Simulation summary

Ba4PBiO (I4mm, No. 107) / DFT (PBEsol) / elastic tensor component C13 22.12 GPa / elastic tensor component C33 66.39 GPa / elastic tensor component C44 14.60 GPa / ν (Hill average) 0.297 / longitudinal wave velocity of the polycrystalline aggregate 3.273 km s⁻¹ / speed of sound (shear waves, polycrystal) 1.758 km s⁻¹
Fe3Co2 (C2/m, No. 12) / r2SCAN+SOC / electronic DOS in a window of about ±0.2 eV centered on the Fermi energy 0.454 states/eV per atom / maximum local spin moment 2.797 Bohr magnetons / largest single-atom μ_orb (magnitude) 0.070 Bohr magnetons
CoTa4Si (I422, No. 97), uniaxial strain ε = +1.6% along [110] / r2SCAN+rVV10 / electronic DOS in a window of about ±0.2 eV centered on the Fermi energy 0.865 states/eV per atom / strain energy Es 3.978 meV per atom / axial stress under uniaxial loading (tensile positive) 4.975 GPa
Rb4ClBr3 (Pm-3m, No. 221), +2.4% [110] uniaxial strain, lateral dimensions fixed / BEEF-vdW / strain energy Es 1.308 meV per atom / axial stress under uniaxial loading (tensile positive) 0.471 GPa
Co2IrLa (C2/m, No. 12) / optPBE-vdW / electronic DOS in a window of about ±0.2 eV centered on the Fermi energy 1.112 states/eV per atom / avg. Fermi velocity vF 2.098 10⁵ m/s / near-EF spin polarization -66.15 % / maximum local spin moment 0.890 Bohr magnetons
Al2STe2 (I41md, No. 109) / DFT-LDA / average volume per atom 32.6 Å³/atom
chalcopyrite InCuSe2 / DFT (PBEsol) / calculated energy gap 0.00 eV [measured: band gap = 1.02 eV (chalcopyrite, 300 K)]
NbInF6 (Fm-3m, No. 225) / RS-DDH / calculated min. direct gap 6.504 eV